DFT results

Within RPBE, diffusion of the Si self-interstitial along the coincidence interface of B20 CoSi(001) with bcc Ta(110) (commensurate 6:15 supercell, rotated 1°, with Ta strained 2.7%/-3.2%) (remark: the same calculation in r2SCAN missed its lab check; an idealized interface; not relaxed in its magnetic state; the defect's lowest form includes an antisite, and might come apart; the interface was relaxed in a higher electronic state) is found to have a ΔE_seg (reference: same defect in bulk CoSi, negative = segregation favored) of -4.21 eV.

Within DFT (PBEsol), diffusion of the Si vacancy along the coincidence interface of B20 CoSi(001) with Ta-terminated WC-type TaN(0001) (matched at 8:21 surface cells, rotated by 0°, TaN strained by -0.5% and -1.5%) (remark: the same calculation in r2SCAN missed its lab check; an idealized interface; not relaxed in its magnetic state; the interface was relaxed in a higher electronic state) is found to have a ΔE_seg (reference: same defect in bulk CoSi, negative = segregation favored) of -1.69 eV.